Simulation summary

Within TM, BC8 Si (+3% [110] uniaxial strain, lateral dimensions fixed) is found to have an E(ε) − E(0) of 8.908 meV/atom and a uniaxial stress σ (positive in tension) of 5.249 GPa.

orthorhombic GeS2Sc2Te2 (Imm2) (+0.75% [010] uniaxial strain) was studied in DFT-PBEsol, where its E(ε) − E(0) equals 0.614 meV/atom and its uniaxial stress σ (positive in tension) equals 1.074 GPa.

orthorhombic La2OsRhSi4 (Amm2) (+1% [100] uniaxial strain) was studied in PET-OMAD-S (machine-learned potential), where its E(ε) − E(0) equals 0.923 meV/atom and its uniaxial stress σ (positive in tension) equals 1.570 GPa.

Within rVV10, triclinic C6H18N8O6S2 (P-1) (-3.6% (001) biaxial strain, out-of-plane dimension fixed) is found to have an E(ε) − E(0) of 4.458 meV/atom and an average in-plane normal stress (+ tensile, − compressive) of -2.476 GPa.